Computed values

With ωB97X-D3(BJ), we obtain for gaseous NbMe⁺ (quartet, cation of: methylniobium) an internuclear separation R(Nb–C) of 2.044 angstrom.
Calculations on Nb(CH3)3Cl2 + SiH2Cl2 → Nb(CH3)2Cl3 + SiH2ClCH3 (gas-phase ligand exchange) with ωB97X-D3(BJ) yield a R_Nb–C (reacting bond in reactant 1) of 2.13 angstrom, a Nb–C Mayer bond order in the first reactant (reacting bond) of 1.13, a q(Nb) (Hirshfeld, reactant 1) of 0.79 e, a d(Si–Cl) of the reacting bond in the second reactant of 2.04 angstrom, a MBO(Si–Cl) for the reacting bond in the second reactant of 1.18 and a silicon partial charge in reactant 2 (Hirshfeld scheme) of 0.35 e.